DFT results

Within r²SCAN, Sc+Ta co-substituted ZrO2 with the tetragonal P42/nmc structure (cation-site fractions: 3.12% Sc, 3.12% Ta) (cell and ions relaxed to zero stress, single Zr30ScTaO64 SQS cell) (remark: the same calculation in r2SCAN+rVV10 missed its lab check) is found to have an energy relative to the polar Pca21 phase of 32.4 meV per formula unit. Within r²SCAN, a N-on-Si antisite in beta-trisilicon tetranitride (charge state +1) (remark: such values missed their lab check; the frozen core may make Si's shifts 10 to 20% too large) is found to have an initial-state Si 2p binding-energy shift from the perfect crystal (mean over 4 atoms 2.9 Å from the defect's centre) of 0.73 eV and an initial-state Si 2p binding-energy shift from the perfect crystal (mean over 4 atoms 3.0 Å from the defect's centre) of 0.76 eV. the gas-phase dissociative ionization e⁻ + VCp → V + Cp⁺ + 2 e⁻ was studied in B2GP-PLYP-D3(BJ)//ωB97X-D3(BJ) (remark: not checked against measurements; a ground state's spin is unsure), where its thermochemical threshold energy at 0 K equals 11.68 eV. Within rev-vdW-DF2, Ni in place of one Si atom 0.4 Å below the Si-terminated TaSi2(10-12) surface is found to have a height of Ni above the clean surface's top atoms of -0.48 Å, a displacement of Ni from the lattice site of 0.19 Å, a distance from Ni to the nearest Si of 2.36 Å, a distance from Ni to the nearest Ta of 2.56 Å, a Bader charge of Ni of -0.47 e and a largest displacement of a host atom of 0.60 Å. Within B2GP-PLYP-D3(BJ)//ωB97X-D3(BJ), the gas-phase dissociative ionization e⁻ + Mg(OEt)2 → Mg(OEt)⁺ + OEt + 2 e⁻ (remark: not checked against measurements; a structure keeps a stray imaginary mode) is found to have a thermochemical threshold energy at 0 K of 11.33 eV. Within r²SCAN, an O atom (bonded to 2 In and 1 Zn; 3.33 Å from the defect) at an O vacancy holding one H (charge +1; as H on metal; the missing O was bonded to 1 In, 1 Ga and 2 Zn; nearest metals In at 1.9 Å, Zn at 2.0 Å, Zn at 2.1 Å, Ga at 2.2 Å and Ga at 3.6 Å) in non-crystalline In–Ga–Zn oxide with [In]:[Ga]:[Zn] = 2:1:1 (remark: such values missed their lab check; a learned potential made the glass) is found to have a quadrupole coupling C_Q of ¹⁷O of 4.62 MHz and a field-gradient asymmetry η of 0.17. An O atom (neighbours Ga at 1.80 Å (which has 4 O), Ga at 1.84 Å (3 O), In at 2.21 Å (6 O); 2.9 Å from the defect) at an O vacancy (charge +1; the missing O was bonded to 1 In, 1 Ga and 2 Zn; nearest metals Ga at 1.9 Å, Zn at 2.2 Å, Zn at 2.2 Å, In at 2.9 Å and Ga at 3.2 Å) in amorphous In-Ga-Zn oxide (In:Ga:Zn = 4:2:3) was studied in HSE06 on r2SCAN geometries (remark: a learned potential made the glass; this form is never the stable one in HSE06), where its net s spin on the atom (in its PAW sphere) equals 0.004 electrons and its net p spin on the atom (in its PAW sphere) equals 0.039 electrons. Within DD-PBE0 on HSE06 geometries, Mg substituting for Si next to a C vacancy in 4H-carborundum (4H polytype, charge -1, spin 1/2, on the hexagonal site of C and the quasi-cubic site of Si, about Cs symmetry, nucleus: Si with 4 C at 1.88 to 1.89 Å, 3.03 Å from the atom with the most spin, mean of 2 alike) (remark: the isotropic part lacks core polarization) is found to have an isotropic ²⁹Si hyperfine coupling a of -22.3 MHz and an axial ²⁹Si hyperfine coupling b (A∥ = a + 2b) of -1.94 MHz. Within r2SCAN+rVV10 on rev-vdW-DF2 geometries, an ordered monolayer of the phosphonic acid C12H27O3P (R-PO(OH)2 → RPO3H* + ½ H2, R = dodecyl) on bare W(110) surface (remark: not checked against measurements; a small difference, which magnifies errors) is found to have a reaction energy per added molecule (on going from 3.54 to 4.04 per nm², negative if favourable) of -4.4 eV and a reaction energy per added molecule (on going from 4.04 to 4.72 per nm², negative if favourable) of -5.2 eV. Within r²SCAN, an unsaturated bond on a Si atom bonded to three other Si atoms, close to the interface of HfO2 on Si(001) (0.6 Å into the Si from interface 1, the upper (001) face of Si against HfO2, total charge +1, reaction: among the atoms of Si-H + H on an anion, a step that breaks Si-H and O-H and forms Si-H and O-H) (remark: one path at one site in one model; a more direct path may be much lower; the end is hardly a minimum; the reactants have a lower arrangement; the end differs between HSE06 and r2SCAN; only H's modes are counted; the same calculation in HSE06 missed its lab check) is found to have a zero-point correction to the forward barrier (with hydrogen) of -0.162 eV, a zero-point correction to the forward barrier (with deuterium) of -0.115 eV, a zero-point correction to the reverse barrier (with hydrogen) of -0.016 eV, a zero-point correction to the reverse barrier (with deuterium) of -0.011 eV, a zero-point correction to the reaction energy (with hydrogen) of -0.147 eV and a zero-point correction to the reaction energy (with deuterium) of -0.104 eV. Within PBEsol, copper substituting for silicon at the (211) twin boundary in C11b WSi2 (solute concentration at the boundary of 1 atom/0.85 nm²) (remark: not checked against measurements) is found to have a Rice-Wang change in the work of separation per solute atom (negative if embrittling) (solute at its most stable site on either fracture surface) of 0.44 eV. Within PBEsol + Boltzmann transport, P21/m AuAl(010) with 8.1 O atoms per nm², deposited at random and annealed (mean of 2 samples, 160 Å² surface cell, cell with β = 92°) (remark: the same calculation in r2SCAN missed its lab check on pure metals; a wider cell would probably scatter more) is found to have a diffuseness 1 - p of electron scattering (share of drift momentum lost, 0 if specular) of 0.700, an added resistivity times thickness per surface of a thick film (averaged over current directions) of 14.05 μΩ cm nm, an added resistivity times thickness per surface of a thick film (current along [100]) of 18.16 μΩ cm nm and an added resistivity times thickness per surface of a thick film (current perpendicular to [100]) of 9.94 μΩ cm nm.